Simulation summary

formula & case & functional & remark & shortest nonbonded distance from adsorbate Br to surface N [Å] & largest change in Br-H bond length on adsorption [Å] \\
\hline
HBr on β-Si$_3$N$_4$(0001) with surface coverages of 6.0 NH$_2$/nm² and 6.0 NH/nm² & molecular adsorbate, areal density 0.67 nm⁻² & r²SCAN+rVV10 & at best metastable, as a reacted form is lower in r2SCAN+rVV10 & 3.26 & 0.005 \\